Computed values

formula	space group	system	theory	remark	ΔE_B(Ga 2p) relative to the perfect crystal [eV]
InGaZnO4	P2/m	N on O's site next to a vacancy of O, Ga and Zn ordered in rows, charge +1, on the O site with 2 Ga at 1.88 to 2.15 Å and 2 Zn at 1.97 Å, atom: Ga with 3 O at 1.89 Å and 1 N at 1.90 Å, 1.9 Å from the defect	PBEsol ΔSCF on r²SCAN geometries	such values missed their lab check, which had only other elements	0.39